According to r2SCAN meta-GGA, Ba4Cd3Tl (I4/mmm) has an E_f of -0.39 eV atom⁻¹.

According to r2SCAN meta-GGA, TaMnFeAl (F-43m, #216) has a real part of the dielectric constant at a wavelength of 633 nm of 4.5 and an imaginary part of the relative permittivity at 633 nm of 21.